DFT results

With hybrid DFT (HSE06), we obtain for ordered In0.5Al0.5Se (No. 62) a directional harmonic mean hole mass ⟨1/m_h*⟩⁻¹ of 0.993 m₀. With DFT (r2SCAN), we obtain for C substituting for N in Ba4N2FBr (R-3m) (1 in 8) a substitution energy of 3.50 eV. Calculations on CsKCd2Sb2 (No. 164) with DFT (PBEsol) yield a lowest q = 0 optical phonon frequency ν_opt (minus sign if imaginary) of 33.33 cm-1. With DFT (r2SCAN), we obtain for Sn_Mn in MnCo2Ge (No. 225) (site fraction 1/8) an electronic DOS in a window of about ±0.4 eV centered on the Fermi energy of 0.368 states/eV per atom, a spin polarization around the Fermi energy of 51.15 %, a total spin magnetic moment of the cell of 37.29 Bohr magnetons and a maximum local spin moment of 3.359 Bohr magnetons. With MACE-MPA-0 (machine-learned potential), we obtain for HfZrMo (No. 107) a lowest q = 0 optical phonon frequency ν_opt (minus sign if imaginary) of 92.08 cm-1. With hybrid DFT (HSE06), we obtain for BeTl2GeTe4(0 0 1) surface (No. 121) (9.8 Å thick) an avg. NN distance r_NN of 2.759 Å, a slab thickness between the outermost nuclei of 10.22 Å and a closest atom–atom distance of 2.407 Å. Calculations on Ba2AgZn3Sb4 (No. 115) with DFT (PBEsol) (remark: doubtful) yield an electronic DOS in a window of about ±0.4 eV centered on the Fermi energy of 0.281 states/eV per atom. With DFT (r2SCAN), we obtain for a neutral Sn-on-Mg antisite (14-fold site) in Mg4PdAg2Sn (R-3m) (32-atom cell) an average outward breathing displacement of the defect's nearest neighbours of 0.035 Å and a max. displacement of host atoms of 0.294 Å. Calculations on Cs2Na2MgCd3Sb4 (No. 8) with DFT (r2SCAN) yield a formation energy per atom of -0.53 eV/atom. Calculations on Al_Mg in MgTiTa (No. 129) (with 12.5% aluminum) with vdW-DF3-opt1 yield an electronic DOS in a window of about ±0.4 eV centered on the Fermi energy of 0.985 states/eV per atom. Calculations on a neutral yttrium-on-radium antisite defect in Ra2YMoO6 (Fm-3m) (30-atom cell, from the pure elements) with hybrid DFT (HSE06) (remark: doubtful: it includes the strain energy of another functional's geometry) yield a defect formation enthalpy ΔH_f of 1.54 eV. Calculations on a sheet of MoVSe2Te2 (No. 6) (3 monolayers) with hybrid DFT (HSE06) (remark: doubtful) yield an electron work function of 5.96 eV. Calculations on neutral Ge_Te (site 2 of 3) in ordered GeSe0.25Te0.75 (No. 8) (32 atoms/cell) with DFT (PBEsol) yield an average outward breathing displacement of the defect's nearest neighbours of -0.223 Å and a max. displacement of host atoms of 0.298 Å. Calculations on Pd_Ni in NiZnAs (No. 216) (site fraction 1/8) with hybrid DFT (HSE06) yield an electronic DOS in a window of about ±0.4 eV centered on the Fermi energy of 0.326 states/eV per atom. Calculations on CaAlSiN3(1 0 0) surface (No. 4) (14.7 Å thick) with N12-SX yield a calculated E_g^dir of 3.108 eV. As measured, bulk CaAlSiN3 (orthorhombic, Cmc21) has a band gap of 4.91 eV. With AM05, we obtain for RuPtAl4(11-20) surface (No. 166) (8.3 Å thick) (remark: doubtful: it includes the strain energy of another functional's geometry) a γ_surf of 1.55 J m-2.